Calculated properties

HSEsol run on Cd2GeSe4 in Pmn2_1, orthorhombic finished: formation energy = -0.54 eV/atom
r²SCAN+rVV10 run on FeCs3S5 in C2/m, monoclinic finished: density = 3.51 g/cm³, energy above competing phases = 35 meV/atom, cohesive energy = 3.53 eV/atom
DFT (r2SCAN) run on Cs2LiLaBi2 in P3m1 finished: net magnetic moment = 0.00 μB/atom
DFT (PBE) run on tetragonal LaVO4 in I41/amd finished: formation energy = -3.06 eV/atom
r²SCAN+D4 run on TiCuSbTe2 in P-3m1, trigonal finished: density = 6.48 g/cm³, energy above competing phases = 114 meV/atom, states at Fermi level = 0.49 per eV per atom
DFT (r2SCAN) run on FeMgO3 in R3, rhombohedral finished: calculated band gap = 0.42 eV
DFT (r2SCAN) run on Ti2GeO6 in P4_2/mnm, tetragonal finished: density = 4.85 g/cm³, energy above competing phases = 34 meV/atom, cohesive energy = 6.16 eV/atom
r²SCAN+rVV10 run on Hg2PbI6 in C2/m, monoclinic finished: density = 6.39 g/cm³, energy above competing phases = 33 meV/atom, cohesive energy = 1.91 eV/atom
DFT (r2SCAN) run on HgPbO2F2 in Fdd2, orthorhombic finished: net magnetic moment = 0.00 μB/atom
r²SCAN+rVV10 run on MoNaCs2Cl6 double perovskite finished: formation energy = -1.96 eV/atom
DFT (r2SCAN) run on SnCo3Zr2 in P-3m1, trigonal finished: formation energy = -0.36 eV/atom
DFT (r2SCAN) run on NaCl-type CeO finished: density = 8.45 g/cm³, cohesive energy = 6.47 eV/atom; vs observed: density = 7.9 g/cm³